Simulation summary

anatase TiO2 with 4 Ta_Ti + 1 Ti vacancy per 16 f.u. (lowest arrangement found, stress-free, space group P-4m2) was studied in DD-PBE0 on r2SCAN+rVV10 geometries (remark: not checked against measurements), where its computed E_gap equals 3.44 eV.
layered perovskite Sr3Ti2O7 (Ruddlesden-Popper) with 1 K in place of Sr and 1 Ta in place of Ti for every 2 formula units (lowest arrangement found, stress-free, space group Amm2) was studied in HSE06 on r2SCAN+rVV10 geometries (remark: not checked against measurements), where its computed E_gap equals 3.49 eV.
Within r2SCAN+rVV10, wurtzite GaN co-doped with Mg (16.7% of cation sites) and Hf (16.7% of cation sites) (stress-free, one quasi-random Ga32Mg8Hf8N48 cell) (remark: the same calculation in HSE06 missed its lab check) is found to have a computed E_gap (counting any defect levels) of 2.10 eV.
rutile TiO2 with 1 Mg for Ti and 1 O vacancy in 8 formula units (lowest arrangement found, (101) film clamped to the lattice of RuO2, space group P1) was studied in DD-PBE0 on r2SCAN+rVV10 geometries (remark: not checked against measurements; for one orientation of the dopants), where its computed E_gap equals 3.63 eV.